Computed values

TlFeBr$_3$ (Pnma)
functional: r2SCAN+U+rVV10 shifted to the HSE06 gap
refractive index n$_a$ at 589 nm: 2.22
n$_b$(589 nm): 2.21
n$_c$(589 nm): 2.24

Zr$_2$BS MAX phase
functional: r²SCAN
resistivity × MFP, worst axis: 93.7 ×10⁻¹⁶ Ω m²

YTaGa (P4/nmm)
functional: r²SCAN
resistivity × MFP, worst axis: 214 ×10⁻¹⁶ Ω m²

CsAgRu$_2$O$_8$ (R-3)
functional: r²SCAN
Cs 5p orbital occupancy per atom: 6.0
cesium 5p band centre (filled states only, Fermi level at zero): -7.88 eV
Ag 4d orbital occupancy per atom: 9.6
silver 4d band centre (filled states only, Fermi level at zero): -3.02 eV
Ru 4d orbital occupancy per atom: 5.3
ruthenium 4d band centre (filled states only, Fermi level at zero): -6.75 eV

Cs$_2$Rb$_2$HgP$_2$ (R-3m)
functional: r2SCAN+rVV10
m$_e$*: 0.32 mₑ

Tm$_3$Mn$_3$Ga$_2$Si (P-62m)
functional: r²SCAN
remark: 4f levels left out
computed bandgap energy: 0.00 eV

CoPtZnGa (F-43m)
functional: r²SCAN
average Bader charge of Co: 0.14 e
average Bader charge of Pt: -1.22 e
average Bader charge of Zn: 0.49 e
average Bader charge of Ga: 0.59 e

CaCu$_9$Ag$_2$ (R-3m)
functional: r²SCAN
volume per atom: 14.0 Å3/atom

La$_4$RuPt (C2/c)
functional: r²SCAN
Pt 5d orbital occupancy per atom: 8.9
platinum 5d band centre (filled states only, Fermi level at zero): -3.62 eV

ZrTa$_2$Te$_6$ (C2/m)
functional: r2SCAN+rVV10
Fermi-level DOS including spin-orbit effects: 0.62 per eV per atom

Ag$_6$InO$_8$(NO$_3$) (Fmm2)
functional: HSE06
magnitude of the largest Ag magnetic moment within atomic spheres: 0.42 μB
magnitude of the largest O magnetic moment within atomic spheres: 0.11 μB

Ga2Te5 (Cmc21)
functional: r2SCAN+rVV10
conduction-band effective mass along a: 0.16 mₑ
effective electron mass in the b direction: 1.1 mₑ
m$_e$* along c: 1.3 mₑ